Relaxed structures from a DFT study of these cases:
- tetrakis(dimethylamido)hafnium adsorbed on a full inhibitor layer of octylphosphonic acid (bound by OctPO3H2 + NH2* → PC8H18O3* + NH3; 4.3 per nm²) on amorphous Si3N4 with 4.3 NH2 and 4.3 NH per nm²
- the reaction [C8H17O3P]H* + Hf(NMe2)4 → [C8H17O3P]Hf(NMe2)3* + HNMe2 (Hf(NMe2)4 = tetrakis(dimethylamido)hafnium) at a full inhibitor layer of octylphosphonic acid (bound by OctPO3H2 + NH2* → PC8H18O3* + NH3; 4.3 per nm²) on amorphous Si3N4 with 4.3 NH2 and 4.3 NH per nm²
- the reaction N-H* + Hf(NMe2)4 → N-Hf(NMe2)3* + HNMe2 (Hf(NMe2)4 = tetrakis(dimethylamido)hafnium) at a full inhibitor layer of octylphosphonic acid (bound by OctPO3H2 + NH2* → PC8H18O3* + NH3; 4.3 per nm²) on amorphous Si3N4 with 4.3 NH2 and 4.3 NH per nm²
- tetrakis(dimethylamido)hafnium adsorbed on a full inhibitor layer of octylphosphonic acid (bound by OctPO3H2 + NH2* → PC8H18O3* + NH3; 4.3 per nm²), less one molecule per cell, on amorphous Si3N4 with 4.3 NH2 and 4.3 NH per nm²
- the reaction [C8H17O3P]H* + Hf(NMe2)4 → [C8H17O3P]Hf(NMe2)3* + HNMe2 (Hf(NMe2)4 = tetrakis(dimethylamido)hafnium) at a full inhibitor layer of octylphosphonic acid (bound by OctPO3H2 + NH2* → PC8H18O3* + NH3; 4.3 per nm²), less one molecule per cell, on amorphous Si3N4 with 4.3 NH2 and 4.3 NH per nm²
- the reaction N-H* + Hf(NMe2)4 → N-Hf(NMe2)3* + HNMe2 (Hf(NMe2)4 = tetrakis(dimethylamido)hafnium) at a full inhibitor layer of octylphosphonic acid (bound by OctPO3H2 + NH2* → PC8H18O3* + NH3; 4.3 per nm²), less one molecule per cell, on amorphous Si3N4 with 4.3 NH2 and 4.3 NH per nm²

They can include metastable forms and reference structures, such as a clean host or a free molecule. Learned potentials proposed many of the starting structures, and made any amorphous part.

A slab (C40H108N41O15P5Si31), relaxed in r2SCAN+rVV10 with the first 39 atoms held:
240
Lattice="10.7284 0 0 0.5929 10.8538 0 0 0 32.5" pbc="T T F"
H 2.188 4.547 6
H 5.754 2.33 6.18
H 10.494 4.261 6.169
H 3.997 7.335 6.398
H 6.981 8.052 6.418
H 3.483 2.948 6.589
H 6.258 10.457 6.727
H 5.228 4.859 6.786
Si 1.007 4.577 6.898
H 1.956 8.568 7.009
H 10.335 1.802 7.179
N 3.734 6.919 7.282
Si 5.192 1.868 7.478
N 3.711 2.662 7.536
N 8.811 6.255 7.483
H 2.967 10.382 7.474
N 5.474 0.144 7.553
H 8.732 0.884 7.606
H 11.187 8.916 7.608
N 0.959 6.191 7.706
Si 7.428 7.49 7.714
N 8.138 0.096 7.828
Si 4.791 5.75 7.882
Si 2.231 7.385 7.867
N 10.335 8.554 8.019
N 1.193 3.546 8.275
Si 10.277 6.88 8.401
N 3.258 10.443 8.433
Si 10.619 2.415 8.501
N 6.178 6.616 8.522
Si 6.697 0.455 8.707
N 6.376 2.136 8.839
Si 2.889 3.427 8.774
Si 9.291 9.658 8.783
Si 8.696 4.95 8.914
N 7.897 8.588 8.904
N 9.094 3.269 8.985
N 3.942 4.813 9.137
N 2.371 7.853 9.543
Si 2.26 0.794 9.618
N 0.54 1.147 9.562
Si 3.486 9.254 9.622
N 9.795 5.965 9.794
Si 7.482 3.039 9.865
N 7.275 4.749 9.891
N 3.076 2.26 10.001
N 4.98 8.645 10.023
Si 6.637 8.919 10.034
Si 6.418 6.203 10.216
N 7.098 10.531 10.332
N 9.632 10.552 10.307
Si 3.941 5.066 10.833
N 3.39 10.534 10.809
Si 10.499 0.317 10.891
Si 1.977 7.029 11.071
N 7.019 7.6 11.105
N 2.295 5.317 11.229
N 5.001 6.286 11.21
N 7.751 2.529 11.528
Si 10.017 5.756 11.464
Si 8.409 10.349 11.499
Si 3.657 2.454 11.63
Si 4.714 7.928 11.631
N 0.928 9.714 11.597
N 4.657 3.79 11.674
N 0.392 7.061 11.723
N 10.517 4.139 11.858
N 4.746 1.241 12.142
N 3.02 7.965 12.118
Si 4.385 10.701 12.244
N 10.466 1.385 12.277
Si 9.422 2.792 12.32
Si 10.614 8.57 12.317
N 8.964 8.869 12.329
Si 1.452 4.266 12.353
N 8.732 6.067 12.542
Si 7.914 7.535 12.536
Si 6.425 1.738 12.59
N 2.194 2.712 12.57
H 4.779 4.149 12.636
N 5.235 9.259 12.628
Si 2.187 9.375 12.704
N 7.374 0.365 12.873
Si 1.275 1.4 13.224
H 8.445 5.389 13.243
N 2.906 10.824 13.266
H 5.339 9.11 13.632
O 1.527 5.062 13.819
N 0.894 8.687 13.84
H 7.944 10.767 13.777
O 9.122 3.136 13.876
O 7.095 7.624 13.941
O 6.141 2.467 14.038
O 4.09 5.168 14.014
H 1.111 7.798 14.281
H 0.658 9.383 14.623
O 0.832 1.654 14.788
P 2.821 5.141 14.776
O 7.561 4.617 14.932
O 3.845 1.862 14.987
H 2.938 7.45 15.179
P 5.344 1.806 15.281
P 8.738 3.65 15.319
H 3.144 3.09 15.43
H 10.084 5.628 15.365
O 5.85 0.398 15.475
H 7.224 5.352 15.544
P 6.902 7.909 15.49
O 5.688 8.889 15.539
H 8.448 9.75 15.629
H 5.94 9.913 15.558
H 3.012 0.763 15.697
O 2.662 3.944 15.763
C 2.592 6.605 15.784
O 11.247 10.36 15.857
P 0.87 0.644 16.037
H 0.243 4.227 15.961
C 10.005 4.733 15.993
H 1.536 6.751 16.031
H 9.216 8.207 16.022
O 2.349 0.152 16.161
O 8.491 2.514 16.22
O 6.668 6.628 16.207
C 8.306 8.801 16.152
H 5.392 3.899 16.325
C 5.614 2.886 16.677
H 4.463 6.272 16.793
H 6.667 2.843 16.941
C 3.436 6.538 17.059
H 0.993 2.663 17.177
H 3.834 8.649 17.182
C 9.626 5.092 17.441
C 0.565 1.692 17.45
H 8.62 5.528 17.472
H 10.214 1.828 17.552
H 3.679 2.53 17.583
H 10.606 7.013 17.557
C 8.017 9.06 17.641
H 3.056 5.735 17.697
H 6.987 9.422 17.747
H 8.281 0.174 17.76
C 3.453 7.852 17.827
C 4.731 2.541 17.878
H 9.579 4.168 18.026
H 0.897 5.651 17.998
C 10.61 6.054 18.094
H 2.43 8.141 18.101
H 4.968 1.534 18.245
H 8.059 8.106 18.179
H 9.983 9.746 18.207
C 8.942 10.074 18.297
H 2.269 0.91 18.515
H 4.877 4.571 18.557
C 1.24 1.206 18.734
H 5.328 7.433 18.781
C 4.926 3.567 18.994
H 0.74 0.31 19.115
H 7.081 3.369 19.084
C 4.316 7.741 19.076
H 1.641 3.225 19.318
H 4.858 9.816 19.296
C 10.324 6.316 19.569
H 0.476 8.279 19.619
H 4.093 3.503 19.702
H 9.289 6.663 19.69
H 3.933 6.932 19.715
C 1.262 2.306 19.789
C 6.228 3.43 19.771
C 8.566 10.259 19.763
H 7.524 10.602 19.826
C 4.393 9.021 19.896
H 8.842 1.357 20.037
H 1.585 6.985 20.029
H 0.244 2.535 20.127
H 10.397 5.371 20.124
H 3.378 9.372 20.123
H 6.588 5.515 20.15
C 0.555 7.334 20.174
H 6.219 2.484 20.331
H 8.591 9.283 20.267
H 9.907 0.025 20.456
C 8.869 0.372 20.522
H 3.135 1.659 20.598
C 6.433 4.596 20.731
C 2.153 1.972 20.976
H 6.191 8.508 20.967
H 8.505 4.178 21.133
C 5.167 8.834 21.195
H 5.511 4.758 21.306
H 2.543 4.051 21.351
H 5.118 0.035 21.517
H 1.753 1.104 21.515
C 7.588 4.398 21.697
C 11.056 7.604 21.655
H 1.239 9.55 21.653
H 4.714 8.012 21.766
H 10.029 7.96 21.811
C 2.339 3.142 21.934
C 8.492 0.51 21.99
H 8.131 6.455 21.984
H 7.485 0.94 22.073
H 2.328 8.253 22.098
C 5.215 10.08 22.068
H 0.412 6.664 22.213
C 1.304 8.621 22.233
H 9.573 2.337 22.339
H 7.395 3.51 22.313
H 4.193 10.428 22.256
H 4.397 2.711 22.361
H 9.019 10.363 22.437
H 1.403 3.334 22.474
C 7.83 5.6 22.601
H 10.463 0.885 22.753
C 9.47 1.349 22.801
C 3.479 2.933 22.923
H 6.885 5.89 23.077
H 3.871 5.026 23.202
H 9.815 4.984 23.221
H 6.937 9.459 23.228
C 5.927 9.843 23.393
H 3.282 2.045 23.537
C 8.88 5.331 23.67
C 1.052 8.916 23.705
C 3.728 4.134 23.826
H 10.768 9.301 23.857
H 5.39 9.107 23.997
H 6.012 10.761 23.979
H 5.84 3.78 24.14
H 1.751 9.659 24.094
C 9.044 1.5 24.254
H 8.063 1.979 24.324
H 9.105 6.226 24.254
H 1.155 8.01 24.309
H 2.833 4.327 24.429
H 8.542 4.554 24.36
H 8.966 0.526 24.742
C 4.936 3.945 24.733
H 9.751 2.106 24.824
H 4.806 3.075 25.382
H 5.11 4.815 25.368

A slab (C40H116HfN46O12P4Si31), relaxed in r2SCAN+rVV10 with the first 39 atoms held:
250
Lattice="10.7284 0 0 0.5929 10.8538 0 0 0 35" pbc="T T F"
H 2.188 4.547 6
H 5.754 2.33 6.18
H 10.494 4.261 6.169
H 3.997 7.335 6.398
H 6.981 8.052 6.418
H 3.483 2.948 6.589
H 6.258 10.457 6.727
H 5.228 4.859 6.786
Si 1.007 4.577 6.898
H 1.956 8.568 7.009
H 10.335 1.802 7.178
N 3.734 6.919 7.282
Si 5.192 1.868 7.478
N 3.711 2.662 7.536
N 8.811 6.255 7.483
H 2.967 10.382 7.474
N 5.474 0.144 7.553
H 8.732 0.884 7.606
H 11.187 8.916 7.608
N 0.959 6.191 7.706
Si 7.428 7.49 7.714
N 8.138 0.096 7.828
Si 4.791 5.75 7.882
Si 2.231 7.385 7.867
N 10.335 8.554 8.019
N 1.193 3.546 8.275
Si 10.277 6.88 8.401
N 3.258 10.443 8.433
Si 10.619 2.415 8.501
N 6.178 6.616 8.522
Si 6.697 0.455 8.707
N 6.376 2.136 8.839
Si 2.889 3.427 8.774
Si 9.291 9.658 8.783
Si 8.696 4.95 8.914
N 7.897 8.588 8.904
N 9.094 3.269 8.985
N 3.942 4.813 9.137
N 2.371 7.853 9.543
Si 2.255 0.791 9.62
N 0.537 1.146 9.56
Si 3.485 9.255 9.629
Si 7.485 3.039 9.848
N 9.8 5.961 9.794
N 7.275 4.749 9.887
N 3.083 2.252 9.989
N 4.98 8.652 10.036
Si 6.638 8.917 10.037
Si 6.418 6.203 10.216
N 7.096 10.53 10.333
N 9.629 10.54 10.309
Si 3.944 5.068 10.833
N 3.379 10.535 10.826
Si 10.49 0.32 10.89
Si 1.984 7.034 11.077
N 7.017 7.597 11.111
N 2.303 5.322 11.249
N 5 6.289 11.209
N 7.746 2.503 11.487
Si 10.027 5.755 11.465
Si 8.407 10.337 11.503
Si 3.666 2.453 11.611
N 4.673 3.782 11.648
Si 4.723 7.929 11.645
N 0.924 9.719 11.596
N 0.398 7.065 11.725
N 10.53 4.135 11.865
N 3.024 7.976 12.119
N 4.742 1.241 12.151
N 10.461 1.39 12.273
Si 9.393 2.807 12.335
Si 10.606 8.571 12.312
N 8.952 8.856 12.338
Si 4.377 10.706 12.266
Si 1.459 4.258 12.359
Si 6.429 1.741 12.523
N 2.214 2.706 12.549
N 8.742 6.054 12.546
H 4.806 4.136 12.608
Si 7.902 7.51 12.553
N 5.231 9.268 12.647
Si 2.184 9.385 12.701
N 7.368 0.371 12.864
Si 1.269 1.418 13.195
H 8.558 5.318 13.23
N 2.894 10.835 13.304
H 5.423 9.134 13.639
N 0.885 8.699 13.831
H 7.918 10.794 13.778
O 6.2 2.578 13.934
N 8.95 3.319 13.9
O 1.514 4.978 13.867
O 4.07 5.225 13.944
O 7.034 7.579 13.929
H 1.085 7.818 14.294
H 8.139 2.951 14.372
H 9.709 3.505 14.543
H 0.666 9.419 14.583
O 0.825 1.82 14.734
P 2.844 5.137 14.77
O 4.05 1.861 15.133
H 2.789 7.435 15.063
P 5.565 1.921 15.277
H 8.932 9.371 15.294
H 9.364 7.665 15.427
O 6.234 0.592 15.503
H 3.328 3.129 15.485
P 7.053 7.868 15.511
O 6.033 9.055 15.643
H 6.362 10.029 15.62
C 2.531 6.609 15.734
O 2.823 3.967 15.794
C 8.724 8.451 15.85
O 0.593 10.477 15.758
P 0.71 0.902 16.03
H 2.92 1.072 15.995
H 1.466 6.676 15.99
H 5.535 4.078 16.245
O 6.685 6.675 16.283
O 2.166 0.738 16.569
C 5.957 3.114 16.55
H 7.039 3.259 16.622
H 0.391 3.857 16.612
H 3.693 8.854 16.748
H 4.433 6.485 16.752
H 9.503 1.938 16.863
C 3.395 6.742 16.987
C 10.536 1.876 17.225
C 9.06 8.645 17.334
H 8.748 10.766 17.257
H 10.152 8.669 17.418
C 0.4 3.248 17.522
C 3.343 8.164 17.524
H 4.429 2.073 17.679
H 3.043 6.035 17.743
H 2.303 8.448 17.738
H 1.456 3.132 17.781
C 5.358 2.619 17.877
H 8.71 7.777 17.904
C 8.512 9.938 17.934
H 7.417 9.901 17.994
H 10.507 1.26 18.132
H 0.474 5.919 18.063
H 6.043 1.893 18.323
H 9.38 4.206 18.373
H 4.269 4.375 18.439
H 4.694 10.418 18.476
C 10.423 3.998 18.644
H 6.522 5.268 18.552
H 5.21 7.992 18.567
C 4.191 8.348 18.772
C 5.036 3.723 18.871
C 0.426 5.294 18.965
H 8.298 1.509 19.156
H 1.466 5.049 19.218
C 4.233 9.791 19.249
C 6.211 4.574 19.342
C 9.097 10.225 19.313
H 10.194 10.178 19.252
H 3.207 10.165 19.362
H 10.393 3.367 19.541
H 7.07 3.928 19.561
H 3.796 7.714 19.577
H 0.77 7.984 19.627
H 4.576 3.255 19.749
H 9.552 6.453 19.829
C 8.089 0.72 19.891
H 7.002 0.731 20.039
H 8.804 9.426 20.007
C 10.555 6.107 20.102
H 4.801 1.202 20.338
H 4.891 5.895 20.389
H 7.092 7.064 20.393
C 0.703 7.293 20.478
H 6.015 9.629 20.452
C 5.815 5.34 20.598
C 4.974 9.963 20.566
H 1.727 6.937 20.653
H 8.646 3.211 21.021
H 10.424 5.462 20.982
C 4.349 0.538 21.083
H 9.865 1.054 21.07
H 3.303 0.854 21.167
C 8.774 1.074 21.207
H 2.834 3.507 21.162
C 6.851 6.306 21.151
H 4.526 9.303 21.32
H 1.315 9.876 21.285
H 5.555 4.614 21.382
H 7.785 5.769 21.36
H 9.952 8.453 21.519
H 1.16 3.848 21.623
C 8.36 2.44 21.746
C 10.951 8.05 21.706
H 7.266 2.483 21.812
H 8.555 0.301 21.955
C 2.1 3.392 21.975
H 1.92 2.323 22.11
C 1.168 9.17 22.108
H 5.414 7.496 22.21
H 3.5 5.653 22.276
H 7.581 8.777 22.282
H 6.101 0.434 22.359
C 5.045 0.709 22.424
C 6.362 6.99 22.423
H 2.151 8.772 22.375
H 10.837 7.348 22.541
H 4.983 1.739 22.783
H 1.831 5.946 22.799
C 7.355 7.986 23.003
H 0.789 9.732 22.964
C 8.968 2.771 23.102
H 10.061 2.784 23.056
C 2.763 5.423 23.058
H 4.587 0.07 23.183
N 2.555 3.994 23.204
H 6.131 6.222 23.169
H 8.297 7.496 23.261
H 8.644 3.753 23.455
H 2.836 10.754 23.843
H 8.676 2.034 23.856
H 6.966 8.464 23.905
H 3.139 5.862 23.992
H 1.134 1.244 24.151
H 5.547 3.706 24.233
C 1.851 0.562 24.63
H 0.47 5.385 24.848
Hf 2.774 3.319 25.118
H 6.122 5.087 25.181
N 2.904 1.303 25.29
C 5.696 4.073 25.256
H 1.87 10.792 25.332
H 4.874 10.55 25.364
H 6.459 3.436 25.727
H 9.912 4.547 25.729
C 10.934 4.949 25.815
C 3.811 0.448 26.017
N 4.451 4.066 25.996
N 1.15 3.919 26.19
H 4.606 1.041 26.472
H 10.9 5.762 26.555
H 3.886 10.752 26.818
C 4.605 4.626 27.319
H 4.956 5.669 27.28
H 10.519 2.838 27.402
C 0.79 3.295 27.447
H 1.503 2.507 27.706
H 5.336 4.063 27.918
H 3.652 4.616 27.852
H 0.779 4.022 28.274

A slab (C40H116HfN46O12P4Si31), relaxed in r2SCAN+rVV10 with the first 39 atoms held:
250
Lattice="10.7284 0 0 0.5929 10.8538 0 0 0 35" pbc="T T F"
H 2.188 4.547 6
H 5.754 2.33 6.18
H 10.494 4.261 6.169
H 3.997 7.335 6.398
H 6.981 8.052 6.418
H 3.483 2.948 6.589
H 6.258 10.457 6.727
H 5.228 4.859 6.786
Si 1.007 4.577 6.898
H 1.956 8.568 7.009
H 10.335 1.802 7.178
N 3.734 6.919 7.282
Si 5.192 1.868 7.478
N 3.711 2.662 7.536
N 8.811 6.255 7.483
H 2.967 10.382 7.474
N 5.474 0.144 7.553
H 8.732 0.884 7.606
H 11.187 8.916 7.608
N 0.959 6.191 7.706
Si 7.428 7.49 7.714
N 8.138 0.096 7.828
Si 4.791 5.75 7.882
Si 2.231 7.385 7.867
N 10.335 8.554 8.019
N 1.193 3.546 8.275
Si 10.277 6.88 8.401
N 3.258 10.443 8.433
Si 10.619 2.415 8.501
N 6.178 6.616 8.522
Si 6.697 0.455 8.707
N 6.376 2.136 8.839
Si 2.889 3.427 8.774
Si 9.291 9.658 8.783
Si 8.696 4.95 8.914
N 7.897 8.588 8.904
N 9.094 3.269 8.985
N 3.942 4.813 9.137
N 2.371 7.853 9.543
Si 2.257 0.791 9.618
N 0.537 1.144 9.559
Si 3.486 9.255 9.627
Si 7.485 3.038 9.849
N 9.801 5.963 9.795
N 7.274 4.748 9.887
N 3.085 2.253 9.989
N 4.979 8.649 10.035
Si 6.637 8.916 10.035
Si 6.417 6.201 10.215
N 7.097 10.529 10.334
N 9.631 10.533 10.311
Si 3.942 5.071 10.834
N 3.382 10.536 10.82
Si 10.492 0.316 10.889
Si 1.983 7.038 11.082
N 7.02 7.594 11.103
N 5 6.29 11.213
N 2.304 5.328 11.258
N 7.748 2.499 11.486
Si 10.028 5.755 11.466
Si 8.407 10.33 11.504
Si 3.669 2.456 11.61
Si 4.722 7.931 11.646
N 0.924 9.717 11.604
N 4.671 3.789 11.654
N 0.398 7.064 11.736
N 10.532 4.135 11.86
N 3.024 7.979 12.126
N 4.743 1.245 12.154
N 10.465 1.39 12.268
Si 9.398 2.806 12.33
Si 10.604 8.571 12.321
N 8.949 8.849 12.341
Si 4.38 10.707 12.257
Si 1.459 4.261 12.364
Si 6.432 1.736 12.528
N 2.219 2.711 12.545
N 8.74 6.049 12.546
Si 7.895 7.502 12.549
H 4.801 4.135 12.618
N 5.236 9.271 12.642
Si 2.185 9.388 12.709
N 7.367 0.363 12.865
Si 1.276 1.421 13.184
H 8.55 5.308 13.223
N 2.902 10.84 13.291
H 5.441 9.14 13.63
N 0.882 8.718 13.85
H 7.948 10.805 13.789
O 6.21 2.565 13.937
N 8.962 3.319 13.897
O 1.491 4.968 13.879
O 6.995 7.559 13.907
O 4.043 5.164 14.029
H 1.075 7.845 14.332
H 8.179 2.913 14.385
H 9.733 3.511 14.523
H 0.633 9.445 14.582
O 0.862 1.818 14.727
P 2.795 5.088 14.823
H 2.7 7.387 15.158
H 9.368 7.532 15.174
H 9.004 9.262 15.216
O 4.122 1.886 15.269
P 5.642 1.937 15.328
O 6.311 0.607 15.548
P 7.095 7.822 15.495
H 3.316 3.104 15.567
C 8.814 8.308 15.719
O 6.131 9.045 15.695
H 6.465 10.013 15.666
O 2.719 3.901 15.828
C 2.472 6.541 15.815
O 11.181 10.567 15.761
H 2.987 0.925 15.919
P 0.763 0.87 16.004
H 5.791 4.157 16.112
H 1.41 6.578 16.088
O 2.222 0.42 16.331
O 6.712 6.636 16.269
C 6.162 3.196 16.489
H 7.254 3.259 16.468
H 10.513 2.86 16.805
H 4.409 6.546 16.762
H 3.248 8.81 16.909
C 3.361 6.673 17.054
H 10.408 8.437 17.12
C 9.316 8.372 17.162
C 0.189 1.975 17.305
H 8.744 10.444 17.274
H 2.212 2.575 17.74
H 9.062 7.441 17.678
C 3.173 8.045 17.69
H 10.083 1.486 17.814
H 3.12 5.876 17.764
H 4.595 2.65 17.859
C 5.653 2.93 17.908
C 8.8 9.577 17.943
H 2.155 8.13 18.098
H 7.685 4.937 18.153
H 6.179 2.067 18.333
C 1.288 2.385 18.288
H 5.195 8.331 18.332
H 7.778 9.392 18.296
H 0.732 4.455 18.383
H 5.22 4.974 18.404
H 3.819 10.471 18.49
H 10.71 10.149 18.716
C 5.792 4.14 18.827
C 4.191 8.385 18.771
H 1.501 1.55 18.963
C 0.955 3.638 19.084
C 7.216 4.614 19.089
C 9.712 9.919 19.115
H 8.35 1.066 19.278
H 3.023 4.116 19.349
C 3.945 9.78 19.331
H 7.809 3.778 19.482
H 6.763 6.645 19.617
H 4.162 7.64 19.576
H 10.777 3.491 19.684
H 5.988 10.344 19.677
H 5.327 3.894 19.789
H 9.278 6.398 19.786
H 9.844 9.04 19.757
C 8.625 0.24 19.95
H 3.89 1.503 19.868
H 2.989 9.79 19.873
C 2.123 4.039 19.972
H 1.708 6.152 20.01
C 7.229 5.769 20.086
C 5.043 10.322 20.235
H 10.604 0.913 20.447
H 8.293 10.814 20.467
C 8.605 6.142 20.616
C 4.124 0.872 20.733
H 2.329 3.235 20.69
C 1.929 5.345 20.724
H 6.125 1.685 20.918
H 9.012 2.789 20.906
H 6.591 5.506 20.941
H 4.024 5.798 20.88
C 9.648 0.742 20.96
H 9.055 5.268 21.107
H 8.191 8.199 21.095
H 5.205 9.652 21.09
H 3.206 0.831 21.332
H 1.051 5.27 21.377
C 5.24 1.521 21.538
C 3.154 5.721 21.545
H 10.674 7.778 21.52
C 8.555 7.3 21.608
H 2.743 7.827 21.619
C 9.236 2.029 21.663
H 10.439 10.814 21.706
H 4.931 2.492 21.937
H 0.524 2.713 22.056
H 8.302 1.875 22.213
H 3.386 4.905 22.243
C 2.996 7.021 22.32
C 9.9 7.575 22.265
H 5.542 0.9 22.388
H 7.811 7.074 22.381
H 5.106 7.513 22.432
C 10.316 2.551 22.598
H 10.228 6.708 22.845
H 9.855 8.431 22.942
H 2.143 6.935 23.002
H 10.032 3.5 23.059
H 7.833 4.458 23.095
C 4.247 7.396 23.1
H 6.096 4.156 23.25
H 8.244 10.368 23.16
H 2.701 2.436 23.292
H 10.524 1.84 23.402
H 4.114 8.333 23.643
C 6.986 4.476 23.8
H 4.504 6.621 23.828
H 3.384 0.913 23.876
H 5.925 9.712 24.003
H 8.549 0.709 24.117
H 6.835 5.528 24.094
C 3.022 1.893 24.195
C 8.416 10.75 24.181
H 3.271 4.532 24.457
N 6.605 0.358 24.795
H 2.123 1.739 24.813
H 8.871 9.929 24.757
N 4.048 2.612 24.909
N 7.221 3.626 24.949
C 6.239 10.141 24.967
H 9.277 4.093 25.135
C 3.6 3.929 25.317
Hf 5.938 2.14 25.503
H 5.333 10.501 25.475
H 6.643 9.319 25.578
C 8.351 4.087 25.728
H 4.41 4.486 25.807
H 2.757 3.881 26.025
H 8.197 5.113 26.099
H 8.514 3.443 26.595
H 7.728 0.765 27.492
N 6.029 2 27.535
H 4.335 3.17 27.955
C 7.066 1.252 28.214
C 5.125 2.624 28.476
H 6.646 0.467 28.861
H 7.684 1.901 28.854
H 4.639 1.881 29.125
H 5.647 3.336 29.134
